First-principles data

The V(O)–Ti(Hf) pair in m-HfO2 (charge -1, spin 1/2, on the O site with 3 Hf at a mean 2.08 Å, about C1 symmetry, nucleus: Hf with 6 O at 2.03 to 2.28 Å, 3.79 Å from the atom with the most spin) was studied in DD-PBE0 on HSE06 geometries (remark: hardly checked against measurements for such a metal; the isotropic part lacks core polarization), where its isotropic ¹⁷⁷Hf hyperfine coupling a equals -74.5 MHz and its axial ¹⁷⁷Hf hyperfine coupling b (A∥ = a + 2b) equals -3.29 MHz.